Si0.5Ge0.5(100)-(2×1), with one H on each dimer atom, then modified (added HF: 0.8 per nm²), recoil ejection of F from the surface, kick along the outward normal to the F atom, which has 1 F-Si bond to the surface and lies 0.76 Å below the highest atom, 1.22 nm² cell at 0 K; r2SCAN meta-GGA (remark: Bader's method divides the host's own bonds unreliably); average QTAIM charge of the Si atoms directly bonded to it before the impulse 1.46 e
clean Si(100)-p(2×2) buckled-dimer surface after addition of 5.1 HF per nm², recoil ejection of F from the surface, kick along the outward normal to the F atom, which has 1 F-Si bond to the surface and is outermost, 1.18 nm² cell at 0 K; r2SCAN meta-GGA (remark: Bader's method divides the host's own bonds unreliably); average QTAIM charge of the Si atoms directly bonded to it before the impulse 1.36 e